Calculated properties

r2SCAN gives the Si–O complex (Si(Y)–O(i)) in cubic yttrium sesquioxide (defect charge +1, Y site with CN = 6, host d(Y–O) = 2.25–2.33 Å) (remark: such values missed their lab check, which had only other elements) an initial-state Y 3d core-level binding energy shift relative to the pristine crystal for an atom 4.6 Å from the defect center of 0.60 eV.